{"compound": "0.8 µm of AlAs, doped to 5e15 cm⁻³", "method": "VASP (PBE)", "reverse bias at breakdown [V]": 34.4, "electron-initiated impact ionisation threshold [eV]": 2.98, "electron drift velocity vn at electrical breakdown [10⁷ cm/s]": 0.717}
{"compound": "1.4-micron GaIn3P4 layer with 3E16/cm³ doping", "method": "VASP (PBE)", "reverse bias at breakdown [V]": 42.5, "log10(J_tunnel) at VBR [A/cm²]": 0.669, "electron-initiated impact ionisation threshold [eV]": 2.72, "electron drift velocity vn at electrical breakdown [10⁷ cm/s]": 0.576, "electric field for a hole ionisation coefficient of 10⁴ cm⁻¹ [MV/cm]": 0.387}
{"compound": "10 µm of 2H-C, doped to 5e15 cm⁻³", "method": "PBE bands corrected to HSE06 with PBE electron-phonon scattering, in energy-diffusion and device equations", "reverse bias at breakdown [V]": 2400}
{"compound": "20 um 3C-SiC with 7E15/cm3 doping", "method": "VASP (mBJ)", "reverse bias at breakdown [V]": 819, "critical breakdown field [MV/cm]": 1.42, "field required for an electron-initiated impact ionization coefficient of 10⁴/cm [MV/cm]": 1.52}
{"compound": "20-micron film of 2H BP doped to a level of 4 x 10^15 per cm³", "method": "VASP (PBE)", "reverse bias at breakdown [V]": 505, "Eth for impact ionization by holes [eV]": 3.14}
{"compound": "1.15 µm, 1×10¹⁵ cm⁻³ doped AlGaAsP layer", "method": "VASP (PBE)", "reverse bias at breakdown [V]": 49.4, "electron-initiated impact ionisation threshold [eV]": 2.73, "electric field for a hole ionisation coefficient of 10⁴ cm⁻¹ [MV/cm]": 0.474}
{"compound": "8-µm-thick 2H-GaN drift layer doped to 3 × 10¹⁶ cm⁻³", "method": "VASP (PBE)", "reverse bias at breakdown [V]": 428, "log10(J_tunnel) at VBR [A/cm²]": -0.797, "Eth for impact ionization by holes [eV]": 3.05}
{"compound": "5 × 10¹⁶ cm⁻³ doped 4H-BN with a thickness of 10 µm", "method": "PBE bands corrected to HSE06 with PBE electron-phonon scattering, in energy-diffusion and device equations", "reverse bias at breakdown [V]": 1760, "critical breakdown field [MV/cm]": 6.84}
{"compound": "1 µm, 1×10¹⁵ cm⁻³ doped Al3GaAs3Sb layer", "method": "VASP (PBE)", "reverse bias at breakdown [V]": 28.6, "log10(J_tunnel) at VBR [A/cm²]": -2.35, "electron-initiated impact ionisation threshold [eV]": 2.28, "electron drift velocity vn at electrical breakdown [10⁷ cm/s]": 0.606}
{"compound": "20-µm-thick 2H-AlGa3N4 drift layer doped to 2.4 × 10¹⁶ cm⁻³", "method": "VASP (mBJ)", "reverse bias at breakdown [V]": 2230, "critical breakdown field [MV/cm]": 4.65, "log10(J_tunnel) at VBR [A/cm²]": -6.96, "Eth for impact ionization by holes [eV]": 5.23}
{"compound": "20-micron film of 2H BAs doped to a level of 3.7 x 10^15 per cm³", "method": "Quantum ESPRESSO (PBE)", "reverse bias at breakdown [V]": 369, "critical breakdown field [MV/cm]": 0.723, "field required for an electron-initiated impact ionization coefficient of 10⁴/cm [MV/cm]": 1.00, "electron drift velocity vn at electrical breakdown [10⁷ cm/s]": 0.919}
{"compound": "1.22 µm, 1×10¹⁵ cm⁻³ doped AlGaAs2 layer", "method": "diode avalanche simulation with ionisation coefficients from HSE06-matched PBE bands and PBE phonons", "reverse bias at breakdown [V]": 46.1}
{"compound": "0.7 µm, 1×10¹⁵ cm⁻³ doped InP layer", "method": "VASP (mBJ)", "reverse bias at breakdown [V]": 36.4, "log10(J_tunnel) at VBR [A/cm²]": -17, "electron-initiated impact ionisation threshold [eV]": 3.29, "electron drift velocity vn at electrical breakdown [10⁷ cm/s]": 0.559, "electric field for a hole ionisation coefficient of 10⁴ cm⁻¹ [MV/cm]": 0.437}
{"compound": "1.13 µm, 1×10¹⁵ cm⁻³ doped Ga2AsP layer", "method": "diode avalanche simulation with ionisation coefficients from HSE06-matched PBE bands and PBE phonons", "reverse bias at breakdown [V]": 48.4}
{"compound": "0.6 µm, 1×10¹⁵ cm⁻³ doped Al3InP4 layer", "method": "VASP (PBE)", "reverse bias at breakdown [V]": 39.3, "electron-initiated impact ionisation threshold [eV]": 2.89}
{"compound": "5-µm-thick 3C-AlGaN2 drift layer with a doping concentration of 1.8 × 10¹⁶ cm⁻³", "method": "VASP (mBJ)", "reverse bias at breakdown [V]": 1630, "critical breakdown field [MV/cm]": 4.19, "log10(J_tunnel) at VBR [A/cm²]": -9.16, "Eth for impact ionization by holes [eV]": 5.30}
{"compound": "2 µm of GaP, doped to 1e15 cm⁻³", "method": "VASP (mBJ)", "reverse bias at breakdown [V]": 99.9, "electric field for a hole ionisation coefficient of 10⁴ cm⁻¹ [MV/cm]": 0.505}
{"compound": "20 µm of 3C-BN, doped to 2e15 cm⁻³", "method": "VASP (PBE)", "reverse bias at breakdown [V]": 6300, "field required for an electron-initiated impact ionization coefficient of 10⁴/cm [MV/cm]": 7.30, "Eth for impact ionization by holes [eV]": 6.45}
{"compound": "1.15 µm of Al3GaAs4, doped to 1e15 cm⁻³", "method": "VASP (mBJ)", "reverse bias at breakdown [V]": 52.3, "electron-initiated impact ionisation threshold [eV]": 3.36}
{"compound": "1.5 µm of GeSi, doped to 1e15 cm⁻³", "method": "VASP (PBE)", "reverse bias at breakdown [V]": 31.7, "electron drift velocity vn at electrical breakdown [10⁷ cm/s]": 0.838, "electric field for a hole ionisation coefficient of 10⁴ cm⁻¹ [MV/cm]": 0.227}
{"compound": "4H-Al3GaN4 with a thickness of 10 µm and a doping density of 2 × 10^15 cm^-3", "method": "Quantum ESPRESSO (PBE)", "reverse bias at breakdown [V]": 3530, "critical breakdown field [MV/cm]": 3.73, "log10(J_tunnel) at VBR [A/cm²]": -5.64, "Eth for impact ionization by holes [eV]": 4.21}
{"compound": "0.5 µm of GaAs, doped to 2e15 cm⁻³", "method": "VASP (mBJ)", "reverse bias at breakdown [V]": 18.3, "electron-initiated impact ionisation threshold [eV]": 2.98, "electron drift velocity vn at electrical breakdown [10⁷ cm/s]": 0.498}
{"compound": "1.38 µm, 2×10¹⁵ cm⁻³ doped (GeSi)(Si) layer", "method": "VASP (mBJ)", "reverse bias at breakdown [V]": 43.6, "electron drift velocity vn at electrical breakdown [10⁷ cm/s]": 0.813, "electric field for a hole ionisation coefficient of 10⁴ cm⁻¹ [MV/cm]": 0.367}
{"compound": "2.5 µm of AlGa3P4, doped to 8e15 cm⁻³", "method": "VASP (mBJ)", "reverse bias at breakdown [V]": 125, "electron drift velocity vn at electrical breakdown [10⁷ cm/s]": 0.623}
{"compound": "1.5 µm, 1×10¹⁵ cm⁻³ doped AlGa3As3P layer", "method": "diode avalanche simulation with ionisation coefficients from HSE06-matched PBE bands and PBE phonons", "reverse bias at breakdown [V]": 59.5}